Calculated properties

| formula | case | theory | remark | log_10 k(1100 °C) for barrier crossing by the adsorbed reactant (k in s⁻¹) | log_10 k(1350 °C) for barrier crossing by the adsorbed reactant (k in s⁻¹) |
|---|---|---|---|---|---|
| clean AlN(11$\bar{2}$0) slab | reaction Si2H6(g) → SiH3* + SiH3* (dissociative adsorption; SiH3 goes to the N atom and SiH3 to the Al atom) at two bonded surface atoms (bare Al and bare N), in-plane supercell area of 1.07 nm² | transition-state theory on HSE06-D3(BJ)//r²SCAN+rVV10 | r2SCAN+rVV10 missed its lab check on barriers; a higher saddle may lie on the way | 12.2 | 12.5 |